Simulation summary

amorphous Hf57Sc43 oxide
functional: r²SCAN with HSE06's shift
remark: a learned potential made the glass
calculated optical band gap (Tauc): 5.38 eV
optical constant n at 633 nm: 2.102

glassy (HfO2)0.675(Al2O3)0.183(SiO2)0.071(TiO2)0.071
functional: r²SCAN with HSE06's shift
remark: a learned potential made the glass
calculated optical band gap (Tauc): 4.49 eV
optical constant n at 633 nm: 1.986

glassy (TiO2)0.649(Ta2O5)0.264(Nb2O5)0.088
functional: r²SCAN with HSE06's shift
remark: a learned potential made the glass
calculated optical band gap (Tauc): 4.22 eV
optical constant n at 633 nm: 2.262

glassy (La2O3)0.399(ZrO2)0.336(SiO2)0.266
functional: r²SCAN with HSE06's shift
remark: a learned potential made the glass
calculated optical band gap (Tauc): 5.37 eV
optical constant n at 633 nm: 2.009

glassy (HfO2)0.652(SiO2)0.243(Ta2O5)0.072(La2O3)0.033
functional: r²SCAN with HSE06's shift
remark: a learned potential made the glass
calculated optical band gap (Tauc): 5.36 eV
optical constant n at 633 nm: 1.970

glassy (Al2O3)0.454(TiO2)0.385(La2O3)0.085(SrO)0.077
functional: r²SCAN with HSE06's shift
remark: a learned potential made the glass
calculated optical band gap (Tauc): 4.56 eV
optical constant n at 633 nm: 1.869

glassy (Al2O3)0.6(Y2O3)0.4
functional: r²SCAN with HSE06's shift
remark: a learned potential made the glass
calculated optical band gap (Tauc): 5.63 eV
optical constant n at 633 nm: 1.808

amorphous Ge15As7Se64Te14
functional: r²SCAN with HSE06's shift
remark: a learned potential made the glass; this method failed a lab check: Tauc gap, between like materials
calculated optical band gap (Tauc): 1.36 eV

glassy (Ta2O5)0.59(Y2O3)0.22(Al2O3)0.19
functional: r²SCAN with HSE06's shift
remark: a learned potential made the glass
calculated optical band gap (Tauc): 4.86 eV
optical constant n at 633 nm: 2.005

glassy (SiO2)0.753(Na2O)0.135(P2O5)0.041(BaO)0.071
functional: r²SCAN with HSE06's shift
remark: a learned potential made the glass
calculated optical band gap (Tauc): 6.50 eV
optical constant n at 633 nm: 1.502

glassy (HfO2)0.78(Al2O3)0.134(Sc2O3)0.085
functional: r²SCAN with HSE06's shift
remark: a learned potential made the glass
calculated optical band gap (Tauc): 5.53 eV
optical constant n at 633 nm: 2.033

glassy (HfO2)0.54(La2O3)0.226(Al2O3)0.182(Ta2O5)0.051
functional: r²SCAN with HSE06's shift
remark: a learned potential made the glass
calculated optical band gap (Tauc): 5.43 eV
optical constant n at 633 nm: 1.985

glassy La0.69Si0.31O1.309N0.231
functional: r²SCAN with HSE06's shift
remark: a learned potential made the glass
calculated optical band gap (Tauc): 4.23 eV
optical constant n at 633 nm: 2.007

amorphous Ge42Se29Te29
functional: r²SCAN with HSE06's shift
remark: a learned potential made the glass; this method failed a lab check: Tauc gap, between like materials
calculated optical band gap (Tauc): 0.680 eV

amorphous Ge44As24Se32
functional: r²SCAN with HSE06's shift
remark: a learned potential made the glass; this method failed a lab check: Tauc gap, between like materials
calculated optical band gap (Tauc): 0.816 eV

glassy (SiO2)0.755(TiO2)0.181(Na2O)0.064
functional: r²SCAN with HSE06's shift
remark: a learned potential made the glass
calculated optical band gap (Tauc): 4.85 eV
optical constant n at 633 nm: 1.585

glassy (Ta2O5)0.421(La2O3)0.167(SiO2)0.286(TiO2)0.127
functional: r²SCAN with HSE06's shift
remark: a learned potential made the glass
calculated optical band gap (Tauc): 4.64 eV
optical constant n at 633 nm: 1.989

glassy (HfO2)0.742(Ta2O5)0.138(Al2O3)0.119
functional: r²SCAN with HSE06's shift
remark: a learned potential made the glass
calculated optical band gap (Tauc): 4.93 eV
optical constant n at 633 nm: 2.053

glassy (SiO2)0.8(CaO)0.2
functional: r²SCAN with HSE06's shift
remark: a learned potential made the glass
calculated optical band gap (Tauc): 6.84 eV
optical constant n at 633 nm: 1.528

glassy (Nb2O5)0.449(TiO2)0.29(SiO2)0.101(TeO2)0.159
functional: r²SCAN with HSE06's shift
remark: a learned potential made the glass
calculated optical band gap (Tauc): 3.98 eV
optical constant n at 633 nm: 2.162

glassy Ge33Si8Se29S30
functional: r²SCAN with HSE06's shift
remark: a learned potential made the glass; this method failed a lab check: Tauc gap, between like materials
calculated optical band gap (Tauc): 1.58 eV

amorphous Al81Si19 oxide
functional: r²SCAN with HSE06's shift
remark: a learned potential made the glass
calculated optical band gap (Tauc): 5.83 eV
optical constant n at 633 nm: 1.645

glassy Si0.95Al0.05O0.237N1.158
functional: r²SCAN with HSE06's shift
remark: a learned potential made the glass
calculated optical band gap (Tauc): 4.84 eV
optical constant n at 633 nm: 1.966

glassy (HfO2)0.615(SiO2)0.286(La2O3)0.099
functional: r²SCAN with HSE06's shift
remark: a learned potential made the glass
calculated optical band gap (Tauc): 5.88 eV
optical constant n at 633 nm: 1.925

glassy (Al2O3)0.353(HfO2)0.561(La2O3)0.086
functional: r²SCAN with HSE06's shift
remark: a learned potential made the glass
calculated optical band gap (Tauc): 5.97 eV
optical constant n at 633 nm: 1.910

glassy Al0.34Hf0.33Si0.33O1.67N0.107
functional: r²SCAN with HSE06's shift
remark: a learned potential made the glass
calculated optical band gap (Tauc): 5.49 eV
optical constant n at 633 nm: 1.807

glassy (SnO2)0.451(ZnO)0.231(WO3)0.22(Al2O3)0.099
functional: r²SCAN with HSE06's shift
remark: a learned potential made the glass
calculated optical band gap (Tauc): 3.79 eV
optical constant n at 633 nm: 1.983

glassy Ge26Te11Se45S18
functional: r²SCAN with HSE06's shift
remark: a learned potential made the glass; this method failed a lab check: Tauc gap, between like materials
calculated optical band gap (Tauc): 1.60 eV

glassy Hf0.85Si0.15O0.959N0.694
functional: r²SCAN with HSE06's shift
remark: a learned potential made the glass
calculated optical band gap (Tauc): 3.62 eV
optical constant n at 633 nm: 2.320

glassy Si0.8Al0.2O0.585N0.877
functional: r²SCAN with HSE06's shift
remark: a learned potential made the glass
calculated optical band gap (Tauc): 5.07 eV
optical constant n at 633 nm: 1.840

glassy (SiO2)0.844(Al2O3)0.121(P2O5)0.035
functional: r²SCAN with HSE06's shift
remark: a learned potential made the glass
calculated optical band gap (Tauc): 6.95 eV
optical constant n at 633 nm: 1.496

amorphous As36Ge20Te44
functional: r²SCAN with HSE06's shift
remark: a learned potential made the glass; this method failed a lab check: Tauc gap, between like materials
calculated optical band gap (Tauc): 0.603 eV